## Al3Ni3PtCo in Amm2, #38, (010)-plane biaxial strain: +1%
r2SCAN meta-GGA results
volume: 12.1 Å³/atom

## SiS2 in P21/c
r2SCANh+SOC results
calculated smallest direct gap: 4.123 eV

## IrNi5 in P4/mmm, #123
MACE-MPA-0 (machine-learned potential) results
bulk modulus: 237 GPa

## CuPd2Sn in P4/mmm, #123
PET-MAD-S 1.6 (machine-learned potential) results
volume: 15.4 Å³/atom

## Cu4AgPt3 in Pmm2, #25
SG4 results
energy of formation: -0.06 eV/atom

## Ga2Hf3 in P4/mbm, #127, (001)-plane biaxial strain: +2%
HISS results
density of states within about 0.2 eV of the Fermi level: 0.680 states/eV per atom
mean in-plane stress, positive in tension: 0.603 GPa

## ordered Hf2In0.5Ga0.5 in Cmmm, #65, uniaxial strain ε = -1.2% along [010]
r2SCAN meta-GGA results
lattice constant a: 4.844 Å
lattice constant b: 10.58 Å
lattice constant c: 4.846 Å
density: 12.01 g/cm³
mean distance to the nearest neighbour: 2.971 Å
shortest distance from In to its first shell of neighbours: 2.971 Å

## Ni2Pd in P-3m1, #164, (0001)-plane biaxial strain: -0.75%
rMS-RPBEl results
density of states within about 0.2 eV of the Fermi level: 1.207 states/eV per atom
mean Fermi velocity: 3.143 10⁵ m/s
spin polarisation near the Fermi level: -71.24 %
largest spin moment on one atom: 0.827 μB

## LiGe2 in R-3m, +2% uniaxial strain along [0001]
SCAN+rVV10 results
density of states within about 0.2 eV of the Fermi level: 0.345 states/eV per atom
mean Fermi velocity: 6.949 10⁵ m/s

## Y4BSeS2 in Imma, Imma order with 46% unlike pairs
HISS results
density of states within about 0.4 eV of the Fermi level: 0.221 states/eV per atom

## KHI2 in R-3m, #166
PET-OMat-S+D3(BJ) (machine-learned potential) results
elastic constant C11: 8.48 GPa
elastic constant C12: 8.36 GPa
elastic constant C13: 9.15 GPa
elastic constant C33: 21.41 GPa
elastic constant C44: -0.51 GPa

## SnGeS2Se2 in Cm, +2% biaxial strain in the (100) plane
AK13 results
calculated smallest direct gap: 1.393 eV